DFT results

r²SCAN+U gives K4PaU3O12 (Im-3m) a number of electrons in occupied 6d states per U atom of 1.6, an occupied U 6d band centre relative to the VBM of -3.73 eV, a number of electrons in occupied 5f states per U atom of 2.5, an occupied U 5f band centre relative to the VBM of -1.49 eV, a number of electrons in occupied 2p states per O atom of 4.7 and an occupied O 2p band centre relative to the VBM of -2.77 eV.
r2SCAN gives ZrIn2Al (P4/mmm) a number of electrons in occupied 4d states per Zr atom of 3.4, an occupied Zr 4d band centre relative to EF of -2.43 eV, a number of electrons in occupied 5s states per In atom of 1.0, an occupied In 5s band centre relative to EF of -6.50 eV, a number of electrons in occupied 5p states per In atom of 2.1 and an occupied In 5p band centre relative to EF of -4.04 eV.